Simulation summary

Q: What does r²SCAN give for a Pᵢ center in orthorhombic YF₃ in #62 (remark: this charge state isn't settled)?
A: The Bader charge of the P atom in charge state -5 is -1.99 e.

Task: estimate the r²SCAN+rVV10 result for a Pᵢ center in GeAsSe in #52 (remark: the guest may have taken a host atom's site).
Answer: Bader charge of the P atom in charge state +1 -0.45 e

Task: estimate the r²SCAN+rVV10 result for a neutral P atom on N's site in AlN (000-1) surface, 2×2, Al adatoms, otherwise adsorbate-free (cell cross-section 1.00 nm² parallel to the surface).
Answer: Bader charge of the P atom (in the top atomic layer (a site that bears an adatom)) -2.27 e, Bader charge of the P atom (in the top atomic layer (a threefold site)) -2.23 e, Bader charge of P in the second subsurface layer -2.30 e and atoms-in-molecules charge of P, fifth atomic layer -2.36 e

Task: estimate the r²SCAN+rVV10 result for a neutral P atom on N's site in clean InN (10-10) facet (cell cross-section 1.61 nm² parallel to the surface).
Answer: top-layer P Bader charge -0.86 e, net Bader charge on the P atom in the second atomic layer -0.99 e, Bader charge of P in the second subsurface layer -1.11 e, P Bader charge (4th atomic layer) -1.09 e and q(P) from Bader partitioning, layer 6 -1.09 e